Simulation summary

ωB97M-V/SMD//B3LYP-D4 with no outer waters run on uncharged aqueous species [Sr(C5H7O2)(OH)(H2O)5], distorted dodecahedral, singlet, ligand bound by 2 carbonyl O; ligand, in any protonation state: acetylacetonate finished: lowest Wiberg bond order from Sr to the ligand's carbonyl O = 0.05, highest Wiberg bond order from Sr to the ligand's carbonyl O = 0.07, bond order between strontium and coordinated OH⁻ from Wiberg analysis = 0.06, smallest Wiberg bond order among the Sr–OH2 bonds = 0.03, maximum Sr–OH₂ Wiberg bond index = 0.05